{"formula": "orthorhombic Ga2AlCo3Mn3Ta3", "sg": "No. 44", "xc": "DFT (r2SCAN)", "remark": "doubtful: the gap is so narrow that the bands may be inverted", "hole conductivity effective mass (directional harmonic mean) [m₀]": 0.488}
{"formula": "triclinic AgBSe2", "sg": "No. 2", "case": "two-dimensional structure, 2 layers", "xc": "r2SCAN+D3(BJ)", "cleavage energy Ecl [J m⁻²]": 0.24}